α-alumina [R$\bar{3}$c], C incorporated on the O sublattice complexed with C incorporated on the Al sublattice, minimum-energy configuration at every charge state; DD-r2SCAN (remark: not checked against measurements); relaxation volume at charge -3, Fermi level at the top of the valence band 15.1 Å^3; V$_{rel}$ (q = -3, E$_{F}$ = CBM) -9.0 Å^3; slope of defect formation energy vs. (001) biaxial tensile strain, charge state -3, Fermi level at VBM -711 meV/%; strain derivative of the defect formation energy for uniaxial stress along [100] (tensile strain positive), charge state -3, E$_{F}$ at the VBM, minimum over defect orientations -313 meV/%; max ∂E$_{form}$/∂ε for [100] uniaxial stress, tension positive, maximum taken over orientations, charge state q = -3, ε$_{F}$ = VBM -165 meV/%
monoclinic zirconia [P2$_{1}$/c], Y incorporated on the Zr sublattice complexed with C incorporated on the O sublattice, charge 0, spin 1/2, on the O site with 3 Zr at a mean 2.09 Å, about C1 symmetry, nucleus: O with 1 C at 1.44 Å and 3 Zr at 2.24 to 2.26 Å, 1.44 Å from the atom with the most spin; DD-PBE0 on HSE06 geometries; isotropic hyperfine interaction with the oxygen-17 nucleus -8.77 MHz; electron–nuclear dipolar coupling constant T for ¹⁷O (A∥ = A$_{iso}$ + 2T) -12.2 MHz; ¹⁷O nuclear quadrupole coupling e²Qq/h -7.15 MHz; ∫(ρ↑ − ρ↓) dV over the atom's Voronoi cell 0.075 electrons
amorphous InGaZnO$_{4}$ capped with amorphous SiO$_{2}$ (model no. 2), O atom (bonded to 2 Si at 1.72 to 1.73 Å and 1 In at 2.19 Å; 4.6 Å from the defect's centre; 0.3 Å into the amorphous SiO2 from the interface) at an O vacancy (charge +2; 2.9 Å into the amorphous SiO2 from the interface) in a stack; PBEsol ΔSCF on HSE06 geometries (remark: atoms' shifts narrowly missed their lab check; one small model of the interface; includes a wider rearrangement of the stack; atoms move off their sites; includes this model's interface dipole; not converged with the cell's size); O 1s core-level shift with respect to the mean binding energy in the interior of a-InGaZnO$_{4}$ without the defect 3.16 eV; initial-state contribution to the O 1s core-level shift relative to the mean line position inside defect-free amorphous InGaZnO$_{4}$ 2.21 eV
wurtzite GaN [P63mc], Mn on Ga's site next to a vacancy of Ga, charge 0, spin 5/2, about Cs symmetry, nucleus: Ga with 4 N at 1.93 to 1.95 Å, 4.51 Å from the atom with the most spin, mean of 2 alike; HSE06 (remark: may be spin-contaminated; the isotropic part lacks core polarization); principal value of A(⁶⁹Ga) closest to zero -19.9 MHz; ⁶⁹Ga A-tensor eigenvalue of intermediate magnitude -20.1 MHz; largest-magnitude principal value of the ⁶⁹Ga hyperfine tensor -20.4 MHz
gaseous V(NCO)4, name: tetrakis(isocyanato)vanadium; ωB97M-V without VV10//ωB97X-D3(BJ) (remark: not checked against measurements); static isotropic electronic polarizability α$_{iso}$ 21.9 Å^3
amorphous GaZnO_x (Ga/Zn = 1/5), O atom (bonded to 4 Zn; 3.08 Å from the defect) at an O vacancy holding two H (charge 0; as two H on metals; the missing O was bonded to 1 Ga and 3 Zn; nearest metals Zn at 1.6 Å, Ga at 2.0 Å, Zn at 2.2 Å, Zn at 2.3 Å and Ga at 3.3 Å); LAK on r2SCAN geometries (remark: such values missed their lab check; a learned potential made the glass); ¹⁷O C_Q -1.76 MHz
SiO2 on Si0.75Ge0.25(001) strained to Si, Si dangling bond (backed by two Si and one Ge, a model of the Pb1 centre) near the interface, 1.0 Å into the Si0.75Ge0.25 from interface 1, total charge 0, reaction: Si-H → bare Si + H on a nearby anion; r²SCAN (remark: one path at one site in one model; only H's modes are counted, with one too many at the saddle; the same calculation in HSE06 missed its lab check); change in forward barrier height due to zero-point energy, for hydrogen 0.061 eV; ΔE$_{ZPE}$‡ (forward, D) 0.043 eV; zero-point correction to the reverse barrier with hydrogen -0.028 eV; zero-point energy correction to the reverse barrier for deuterium -0.019 eV; zero-point energy contribution to ΔE of reaction, with hydrogen 0.088 eV; ΔE$_{ZPE}$ (reaction, D) 0.062 eV
clean AlN(10$\bar{1}$0) surface, Cl atom (bonded to Si, and to Al of the surface) of intact adsorbed SiHCl3, surface coverage 1.08 nm⁻²; r2SCAN ΔSCF on r2SCAN+rVV10 geometries (remark: not checked against measurements; partly dissociated, with a bond stretched by over 18%; at best metastable, as a reacted form is lower); ΔBE(Cl 2p3/2) vs. Cl bonded to Si in SiHCl$_{3}$(g) -2.35 eV; initial-state contribution to the Cl 2p3/2 core-level shift relative to Cl bonded to Si in gas-phase SiHCl$_{3}$ -0.70 eV; final-state relaxation contribution to the Cl 2p3/2 chemical shift from chlorine bonded to silicon in the free SiHCl$_{3}$ molecule -1.65 eV
monoclinic hafnium oxide [P2$_{1}$/c], Mg incorporated on the Hf sublattice complexed with In incorporated on the Hf sublattice, charge -1, atom: In with 6 O at 2.09 to 2.32 Å, part of the defect; r²SCAN; ground-state q$_{Bader}$(In) 1.97 e
zinc-blende AlAs [F-43m], Be on Al's site next to Te on As's site, charge 0, atom: Te with 1 Be at 2.54 Å and 3 Al at 2.67 Å, part of the defect; r2SCAN ΔSCF (remark: such values missed their lab check, which had only other elements; one k-point can split like atoms by about 0.3 eV); Te 3d core-level shift with respect to Te_As in the +1 charge state -0.51 eV; Te 3d initial-state CLS vs. Te_As (q = +1) -0.52 eV; final-state component of the Te 3d CLS (vs. Te_As with q = +1) 0.01 eV
dimerized (100) surface of Si$_{0.5}$Ge$_{0.5}$ with (2×1) periodicity and one chlorine atom adsorbed on each dimer atom, surface Si atom (bonded to Si and 2 Ge, and to F of the adsorbate; 3.3 Å below the adsorbate-free surface's top heavy atom) beside reacted NF3 (split into FN (on Ge and Si), F (on Si) and F (on Ge)), surface coverage 0.82 nm⁻²; r2SCAN ΔSCF on r2SCAN+rVV10 geometries (remark: one random arrangement of the alloy; other products may be lower); Si 2p3/2 core ionization energy (relative to the vacuum level of the surface with no adsorbate, calibrated using one experimental peak) 106.29 eV; Si 2p3/2 core-level shift with respect to the substrate line 0.98 eV; Si 2p3/2 BE shift from the substrate line (initial-state part only) 0.64 eV; screening component of the substrate-referenced silicon 2p3/2 binding-energy shift 0.34 eV
cubic yttrium oxide [Ia$\bar{3}$], Sb incorporated on the Y sublattice, Y site, CN = 6 (O), d$_{avg}$ = 2.28 Å, M = 0 μB (q = +2), 1 μB (q = +1); HSE06 (remark: one charge is never the lowest (negative U); the host also self-traps holes; such values missed their lab check); emission FWHM at 0 K for hole capture in charge state +1 0.71 eV
Ia-3 In$_{2}$O$_{3}$ containing 1.9×10²¹ Bi atoms/cm³ in place of 6.25% of the In atoms, periodically repeated neutral dopants, site with 6 O neighbors and point symmetry -3, r2SCAN lattice constants of the pristine host, no SOC; LAK on r2SCAN geometries (remark: not checked against measurements; another form is close in energy, and other methods may prefer it; the conduction band edge is ill-defined); doping-induced shift of the lowest level of the split conduction band edge -1.377 eV; spectral weight carried by the lowest level arising from the conduction-band-edge splitting 44 %; dopant-induced shift of the second-lowest CBM sublevel 0.791 eV; CB-edge spectral weight in the 2nd-lowest split level 53 %
reaction AlI3* → AlI2* + I* on Al-terminated γ-TiAl(110) precovered with 4.4 N(CH3)2 per nm², surface cell area 1.37 nm²; harmonic transition-state theory on optB88-vdW//rev-vdW-DF2 (remark: the same calculation in rev-vdW-DF2 missed its lab check on clean surfaces' barriers; the saddle has no imaginary mode on a rigid slab; the layer rearranges into a higher form than its reference, and a lower one may exist; any barrier to entering the layer is left out; may be too fast, as any rise to the separated fragments isn't counted); log10 of the reactive sticking coefficient at 300 °C, neglecting site blocking by the layer -7.5
amorphous InGaO_x (In/Ga = 2/1), O atom (bonded to 2 In and 1 Ga; to 3 In and 1 Ga without the defect; 2.80 Å from the defect) at an O vacancy (charge +2; the missing O was bonded to 1 In and 2 Ga; nearest metals Ga at 2.6 Å, In at 2.7 Å, In at 2.9 Å, Ga at 2.9 Å and Ga at 3.5 Å); r²SCAN (remark: such values missed their lab check; a learned potential made the glass; includes a lasting rearrangement of the glass); ¹⁷O C_Q 4.98 MHz; quadrupole asymmetry parameter η 0.66
gaseous Pd(OH)(dmap)⁻, doublet, anion of: (1-dimethylamino-2-propoxo)(hydroxo)palladium; ωB97X-D3(BJ); q$_{Hirshfeld}$(Pd) 0.35 e; charge on the hydroxy group from Hirshfeld population analysis -0.58 e; Hirshfeld charge on the 1-dimethylamino-2-propoxo ligand -0.77 e; Pd Hirshfeld spin population 0.84; unpaired spin population on the hydroxyl ligand from Hirshfeld analysis 0.03; Hirshfeld spin population on the 1-dimethylamino-2-propoxo ligand 0.13